Calculated properties

Q: What does PBEsol give for Ni1 Ru1 Y2 (space group P4/mmm, No. 123)?
A: The lattice parameter a is 3.366 angstrom, the cell length c is 6.620 angstrom, the mass density is 7.475 g cm⁻³, the average nearest-neighbour interatomic distance is 2.898 angstrom and the minimum nearest-neighbour distance is 2.897 angstrom.

Q: What does HSEsol give for Co1 Ir1 Ru2 (space group P-6m2, No. 187)?
A: The calculated band gap is 0.0 eV.

Task: estimate the PBEsol result for Al1 Au2 Ca1 (space group P6<sub>3</sub>/mmc, No. 194).
Answer: single-crystal elastic constant C33 63.64 GPa, single-crystal elastic constant C44 38.49 GPa and VRH Poisson's ratio 0.290

Task: estimate the HSE06 result for substitutional Hf on the Zr site (12-fold site) in ordered Zr<sub>0.75</sub>Ti<sub>0.25</sub>Rh (space group P4/mmm, No. 123) (1 in every 12 substituted).
Answer: energy of substitution -0.3 eV

Task: estimate the HSE06 result for Cu1 Ga1 Y2 (space group Fm-3m, No. 225).
Answer: electronic DOS in a window of about ±0.2 eV centered on the Fermi energy 0.512 states/eV per atom and ⟨v<sub>F</sub>⟩ 3.656 10⁵ m/s

Task: estimate the HSE06 result for substitutional S on the Se site (next to 3 Be and 1 Mg) in Be2 Mg1 Se3 (space group Cc, No. 9) (with 2.78% sulfur) (remark: doubtful: the cell may not be fully relaxed).
Answer: calculated maximum bandgap in the neighbourhood of the Fermi energy 3.528 eV and calculated energy separation between the highest filled and lowest empty states 3.528 eV

Task: estimate the r2SCAN result for GaAl5P4As2 (space group Cm).
Answer: lattice parameter a 14.52 angstrom, length of lattice vector b 3.908 angstrom and cell length c 9.327 angstrom

Task: estimate the optB86b-vdW result for At4 Ta1 (space group C2/m, No. 12).
Answer: calculated energy separation between the highest filled and lowest empty states 0.160 eV

Task: estimate the PBEsol result for a neutral Al-on-Ag antisite in La3Ag2Al7 (space group R-3m) (48-atom cell).
Answer: electronic DOS in a window of about ±0.4 eV centered on the Fermi energy 0.404 states/eV per atom

Task: estimate the rMS-RPBEl result for a neutral Se vacancy (site 5 of 5) in Hf2Zr2Se5Te3 (space group P3m1) (36-atom cell, from the pure elements) (remark: doubtful: it includes the strain energy of another functional's geometry).
Answer: E<sub>form</sub> 3.3 eV

Q: What does LDA give for VPdS2 (space group P-6m2)?
A: The electronic DOS in a window of about ±0.2 eV centered on the Fermi energy is 0.639 states/eV per atom and the ⟨v<sub>F</sub>⟩ is 2.847 10⁵ m/s.

Task: estimate the r²SCAN+D3(BJ) result for neutral antisite In on the Se sublattice (site 3 of 4) in ordered In<sub>0.25</sub>Ga<sub>0.75</sub>Te<sub>0.5</sub>Se<sub>0.5</sub> (space group P3m1, No. 156) (supercell size: 48 atoms, reference: pure elements).
Answer: E<sub>form</sub> 2.8 eV

Task: estimate the HSE06 result for Cu2ZnSnSe4 (space group I-42m).
Answer: calculated maximum bandgap in the neighbourhood of the Fermi energy 0.617 eV and calculated energy separation between the highest filled and lowest empty states 0.617 eV
Experiment gives Cu2ZnSnSe4 (kesterite, I-4) a band gap of 1.0 eV (approximate value).

Q: What does Hartree-Fock give for Pb4Cd2TeSSe4 (space group C2) (remark: doubtful: it includes the strain energy of another functional's geometry)?
A: The mixing energy relative to Pb<sub>2</sub>CdSSe<sub>2</sub> and Pb<sub>2</sub>CdTeSe<sub>2</sub> in the Imm2 structure is -5.063 meV per atom.

Task: estimate the HSE06 result for Cd4Al6O12S (space group I-43m).
Answer: calculated maximum bandgap in the neighbourhood of the Fermi energy 4.356 eV and calculated energy separation between the highest filled and lowest empty states 4.356 eV

Q: What does HSE06 give for P substituting for N in LaRh2Si2N (space group I4/mmm) (1 in 5)?
A: The electronic DOS in a window of about ±0.4 eV centered on the Fermi energy is 0.277 states/eV per atom.

Q: What does r2SCAN give for substitutional Si on the P site (next to 3 Ga and 1 In) in Ga2 In1 P3 (space group P2, No. 3) (1 in every 12 substituted)?
A: The lattice parameter a is 5.586 angstrom, the length of lattice vector b is 5.612 angstrom, the cell length c is 8.924 angstrom, the average distance from the dopant site to its 4 nearest neighbors is 2.436 angstrom and the volume change per atom is 0.660 %.

Task: estimate the LDA result for the (100) surface plane of Cd1 Cu2 S4 Si1 (space group I-42m, No. 121) (t<sub>film</sub> = 10.8 Å).
Answer: E<sub>vac</sub> − E<sub>VBM</sub> 5.8 eV

Task: estimate the HSE06 result for majindeite (Mg<sub>2</sub>Mo<sub>3</sub>O<sub>8</sub>) (remark: doubtful: a label or description may not fit the structure that was computed).
Answer: calculated maximum bandgap in the neighbourhood of the Fermi energy 1.914 eV and calculated energy separation between the highest filled and lowest empty states 1.914 eV

Q: What does PBEsol give for ordered Mg<sub>0.5</sub>Cd<sub>0.25</sub>Zn<sub>0.25</sub>S<sub>0.75</sub>Te<sub>0.25</sub> (space group Pm, No. 6)?
A: The E<sub>f</sub> is -0.9 eV/atom.

Task: estimate the vdW-DF3-opt2 result for substitutional As on the Se site in lead diselenide (PbSe<sub>2</sub>) (space group I4/mcm, No. 140) (1 in every 16 substituted) (remark: doubtful).
Answer: energy of substitution 0.7 eV

Q: What does LAK give for Ca2 O5 W1 (space group C2, No. 5) (remark: doubtful: it includes the strain energy of another functional's geometry)?
A: The E<sub>f</sub> is -3.0 eV/atom.

Q: What does r²SCAN+D3(BJ) give for Al2S2Te (space group C2/m)?
A: The calculated band gap is 1.0 eV.

Q: What does r2SCAN give for PdZrMoSe6 (space group Cm)?
A: The electronic DOS in a window of about ±0.2 eV centered on the Fermi energy is 0.230 states/eV per atom.